Computed values

When a titanium–hafnium defect pair (Ti_{Al}–Hf_{Al}) in aluminium nitride (AlN) (charge 0, spin 1, about C1 symmetry, nucleus: Al with 4 N at 1.86 to 1.91 Å, 3.2 Å from the atom with the most spin) is calculated with r2SCAN on HSE06 geometries (remark: the isotropic part lacks core polarization), the ²⁷Al Fermi contact coupling A_iso is 10.6 MHz and the ²⁷Al anisotropic hyperfine constant b (A∥ = a + 2b) is 0.82 MHz.